Computed values

At the r2SCAN+rVV10 level, a perovskite BaTiO₃ supercell of 8 formula units with 1 Ba replaced by La and another 1 by Li (lowest arrangement found, stress-free, space group P4mm) (remark: not checked against measurements) shows an effective coordination number of Li of 4, a largest displacement of Li from its ideal site of 1.14 Å, a mean bond length of La of 2.708 Å, a shortest bond of La of 2.634 Å, an effective coordination number of La of 11.6 and a largest displacement of La from its ideal site of 0.13 Å.